Computed values

At the r2SCAN+rVV10 level, the reaction Zr-O + NH3 → Zr-NH2 + H-O of one molecule with one Zr-O bond in ZrO2 in the amorphous state (at one 2.18 Å bond picked for a low product, with the attacked Zr bonded to 6 O, and the leaving O to 4 Zr at angles of 100°, 103° and 106° to the bond, in the product) (remark: a learned potential made the glass; other bonds change too; the attacked bond doesn't fully break) shows an interatomic distance from the attacked Zr center to the leaving-group O of 2.29 Å, a r(Zr_attacked–N_molecule) of 2.24 Å, an interatomic distance between the reacting molecule's N and the migrating H of 3.43 Å and a distance of the transferred hydrogen atom from the leaving oxygen atom of 1.00 Å.